{"formula": "ScIrO4", "sg": "P2_1/c, monoclinic", "xc": "r2SCAN+rVV10", "formation energy [eV per atom]": -2.1}
{"formula": "Ba2MgS3", "sg": "Pnma", "xc": "HSEsol", "formation energy [eV per atom]": -2.1}
{"formula": "MnNiGa2", "sg": "C2/m", "xc": "r2SCAN", "formation energy [eV per atom]": -0.3}
{"formula": "Cs2AuTl2In3Ga", "sg": "Imm2, orthorhombic", "xc": "r2SCAN+rVV10", "formation energy [eV per atom]": -0.2}
{"formula": "GeTa13Mo7Se39", "sg": "Pm, monoclinic", "xc": "r2SCAN", "formation energy [eV per atom]": -0.8}
{"formula": "BaPb9W10O40", "sg": "I-4, tetragonal", "xc": "r2SCAN", "formation energy [eV per atom]": -2.2}
{"formula": "Co2GeAs5", "sg": "Imm2, orthorhombic", "case": "spin polarisation off", "xc": "r2SCAN", "formation energy [eV per atom]": -0.2}
{"formula": "LaCuOSe", "sg": "P4/nmm", "xc": "HSE06", "formation energy [eV per atom]": -2.2}
{"formula": "MgZn3TeS3", "sg": "Cmc21", "xc": "r2SCAN+rVV10", "formation energy [eV per atom]": -1.0}
{"formula": "YBiO4", "sg": "C2/c, monoclinic", "xc": "r2SCAN+rVV10", "formation energy [eV per atom]": -2.3}
{"formula": "Mg32Te31", "sg": "Pm-3m, cubic", "case": "spin polarisation off", "xc": "r2SCAN+rVV10", "formation energy [eV per atom]": -1.0}
{"formula": "Lu2Hf4Ta2C7O", "sg": "R-3m, rhombohedral", "case": "spin polarisation off", "xc": "r2SCAN", "formation energy [eV per atom]": -1.3}